With DFT (PBE), we obtain for the (001) surface of rock-salt ScN (space group Fm-3m) (11.2 Å film) (remark: doubtful: it includes the strain energy of another functional's geometry) a surface energy γ of 1.21 J/m^2.

Calculations on wurtzite ZnSe(10-10) (t_film = 10.5 Å) with revPBE+D3(BJ) yield an electron affinity of 3.86 eV. As measured, ZnSe (cubic, F-43m) has an electron affinity of 4.09 eV.

With DFT (PBEsol), we obtain for γ-SnF2(001) (t_film = 8.2 Å) an average distance from each atom to its closest neighbor of 2.087 Å, a separation of the film's two opposite outermost atomic planes of 6.901 Å and a minimum interatomic distance of 2.083 Å.

Calculations on Ge3Si (space group P63mc) with HSE06 hybrid DFT yield a computed E_gap of 0.90 eV.

Calculations on Ga2Al2SiGeO10 (space group P1) with r2SCAN meta-GGA yield a volume per atom of 11.5 Å³/atom.

Calculations on a neutral Te interstitial in GeSb2Se2Te2 (space group R3m) (28-atom cell, from the pure elements) with DFT-LDA (remark: doubtful: it includes the strain energy of another functional's geometry) yield a formation energy of 1.14 eV.

Calculations on B2NP(11-20) (space group R3m) (t_film = 7.3 Å) with DFT (PBE) yield an average distance from each atom to its closest neighbor of 1.636 Å, a separation of the film's two opposite outermost atomic planes of 6.639 Å and a minimum interatomic distance of 1.480 Å.

Calculations on CsRbTeSe4 (space group Cm) with MS2 (remark: doubtful: it includes the strain energy of another functional's geometry) yield an enthalpy of formation of -0.70 eV/atom.

With WC, we obtain for MoFe2B4(001) (space group Immm) (t_film = 6.3 Å) a vacuum work function of 4.32 eV.

Calculations on an atomically thin sheet of TaWS4 with DFT (PBEsol) yield a computed E_gap of 0.00 eV.

With DFT (PBE), we obtain for ZrWN2(11-20) (space group P-6m2) (t_film = 3.6 Å) a vacuum work function of 2.68 eV.

Calculations on O(N) (site 2 of 2) in δ3-MoN (1 of 16 replaced) with PW91 yield a DOS within ~0.4 eV of EF of 0.378 states/eV per atom.

Calculations on Sn2GePb (space group P3m1) with DFT-LDA yield a DOS within ~0.2 eV of EF of 0.209 states/eV per atom and an average Fermi velocity of 4.053 10⁵ m/s.

Calculations on neutral v(Zn) (site 1 of 2) in MgZn2Te3 (space group P3m1) (24-atom simulation cell, with respect to the elemental phases) with MACE-MPA-0+D3(BJ) (machine-learned potential) yield a formation energy of 2.00 eV.

Calculations on In2GaP3 (space group Cm) with DFT (PBEsol) (remark: doubtful: it relaxed to a cell whose proportions differ from the given one's by over 8%) yield a me* of 0.07 mₑ.

Calculations on Mg2SSe(11-20) (space group P3m1) (t_film = 10.3 Å) with HSEsol yield an E_vac − E_VBM of 6.94 eV.